Compound; System; Method; Remark; Result
diamond cubic silicon; O_i–O_i pair, charge 0, Cs symmetry, local vibrational mode: the 2nd highest of 4, an asymmetric Si-O-Si stretch; r2SCAN meta-GGA; -; "ν_harm 1028 cm^-1; ω_harm (64-site cell, 1 k-point) 1004 cm^-1; ω_harm (¹⁸O substituted for ¹⁶O at both defect O atoms) 983 cm^-1"
a-SiO2 (4.1 OH/nm²); "band of the bend of OH bonded to Si (mixed with the Si-O stretch of OH bonded to Si; motion of the slab's own bonds; the higher in wavenumber of 2 such; one mode per cell) at the reacting site before the step O-H* + Si(nPr)Cl3 → O-Si(nPr)Cl2* + HCl, 1.5 nm² supercell"; r²SCAN+rVV10; "such values missed their lab check in r2SCAN+rVV10; one small patch, and a learned potential made the glass; less sure, as it couples to atoms that were held"; ν̃_harm 868 cm^-1